Within r2SCAN-D4//ωB97X-D3(BJ), the gas-phase dissociative electron attachment e⁻ + 4-MeC6H4NH2 → C6H6N⁻ (SMILES Nc1cc[c]cc1) + CH3 (parent molecule: 4-methylaniline) (remark: not checked against measurements) is found to have a thermochemical threshold energy at 0 K of 3.30 eV. the gas-phase dissociative ionization e⁻ + MoMeF5 → MoF5 + CH3⁺ + 2 e⁻ was studied in ωB97M-V//ωB97X-D3(BJ) (remark: not checked against measurements), where its thermochemical threshold energy at 0 K equals 10.71 eV. Within CCSD(T)//ωB97X-D3(BJ), electron-impact ion-pair formation of Zn⁺ and H⁻ from gas-phase ZnH (remark: not checked against measurements) is found to have a thermochemical threshold energy at 0 K of 9.50 eV. Within ωB97M-V//ωB97X-D3(BJ), the gas-phase ion-pair formation e⁻ + RhF2(OH) → RhF2⁺ + OH⁻ + e⁻ (remark: not checked against measurements) is found to have a thermochemical threshold energy at 0 K of 10.90 eV. Within PBE0-D3(BJ)//ωB97X-D3(BJ), the gas-phase DEA reaction InH2F + e⁻ → InH2 + F⁻ (remark: not checked against measurements) is found to have a thermochemical threshold energy at 0 K of 1.71 eV. the ionizing electron–GeH(OH)3 collision in the gas phase that yields the GeH(OH)2 cation, a neutral OH fragment and 2 free electrons was studied in B2GP-PLYP-D3(BJ)//ωB97X-D3(BJ) (remark: not checked against measurements), where its thermochemical threshold energy at 0 K equals 11.93 eV. the gas-phase dissociative ionization e⁻ + AsOCl → AsO + Cl⁺ + 2 e⁻ was studied in r2SCAN-D4//ωB97X-D3(BJ) (remark: not checked against measurements), where its thermochemical threshold energy at 0 K equals 16.57 eV. the gas-phase ion-pair formation e⁻ + Si(NEt2)(OMe)3 → Si(NEt2)(OMe)2⁺ + OCH3⁻ + e⁻ was studied in ωB97M-V//ωB97X-D3(BJ) (remark: not checked against measurements), where its thermochemical threshold energy at 0 K equals 9.23 eV.